C1 P2 V4 (space group P-62m), -4.5% uniaxial strain parallel to [11-20] by PBE → atomic volume 11.6 Å^3/atom
Bi2 Ge1 Sb2 Te7 (space group P3m1) by rVV10 → calculated band gap 0.26 eV